Calculations on Y2ScGaN4 in Pmmm (on the lattice of Y2ScInN4) with vdW-DF3-opt2 (remark: without LO-TO splitting) yield a highest phonon wavenumber at q = 0 (without LO–TO splitting) of 589 cm^-1.
With DFT-HSE06, we obtain for CaMg2Ni2 in I4/mmm (remark: without LO-TO splitting) a highest phonon wavenumber at q = 0 (without LO–TO splitting) of 309 cm^-1.
With DFT-r2SCAN, we obtain for Cd6SSeTe4 in P3m1, #156 (remark: without LO-TO splitting) a highest phonon wavenumber at q = 0 (without LO–TO splitting) of 270 cm^-1.
With DFT-r2SCAN, we obtain for Ni2W in Immm, #71 (remark: without LO-TO splitting) a highest phonon wavenumber at q = 0 (without LO–TO splitting) of 266 cm^-1.
With DFT-PBEsol, we obtain for RuB2 in Pmmn, #59 (biaxial ε_∥ = +1%, (100) plane) (remark: without LO-TO splitting) a highest phonon wavenumber at q = 0 (without LO–TO splitting) of 827 cm^-1.
With DFT-PBEsol, we obtain for Al3GaAs3Sb in R3m, #160 (remark: without LO-TO splitting) a highest phonon wavenumber at q = 0 (without LO–TO splitting) of 368 cm^-1.
With DFT-r2SCAN, we obtain for Ca3As2P in P-62m, #189 (+1.5% axial strain in the [0001] direction) (remark: without LO-TO splitting) a highest phonon wavenumber at q = 0 (without LO–TO splitting) of 405 cm^-1.
Calculations on WRb3O3F3 in R3, #146 with CHGNet 0.3.0+D3(BJ) (machine-learned potential) (remark: without LO-TO splitting) yield a highest phonon wavenumber at q = 0 (without LO–TO splitting) of 865 cm^-1.